PBEsol predicts that TiNbRu2 in P4/mmm has a calculated Eg of 0.00 eV.
HSE06 gives CCdGa3N5 in P3m1, No. 156 a calculated Eg of 2.34 eV.
HSE06 gives olivine-type GeInLiO4 a calculated Eg of 4.29 eV.
r2SCAN+rVV10 gives Ba4Bi3O12Th in R-3, No. 148 (no spin) a calculated Eg of 0.00 eV.
r2SCAN gives Cu6Ga6Mg in Immm, No. 71 a calculated Eg of 0.00 eV.
HSE06+D3 predicts that Al4BiInSb4 in R3m, No. 160 has a calculated Eg of 1.32 eV.
r2SCAN predicts that Na2CN2 in Pa-3 has a calculated Eg of 3.72 eV.
r2SCAN predicts that BeC2W in I-42d, No. 122 has a calculated Eg of 0.00 eV.
HSE06+D3 predicts that Al2S2Se in R3m, No. 160 has a calculated Eg of 1.85 eV.
r2SCAN+rVV10 gives Bi2SnSr in I-42d, No. 122 a calculated Eg of 0.00 eV.
HSE06 gives Ga2Si4Sr in Cmc2_1, No. 36 a calculated Eg of 0.00 eV.
r2SCAN+rVV10 predicts that hexagonal H3NdO3 (remark: 4f levels left out) has a calculated Eg of 4.22 eV.